At the PBEsol+D3(BJ) level, CdGaAsS (R3m, #160) shows an effective mass of electrons of 0.04 m₀.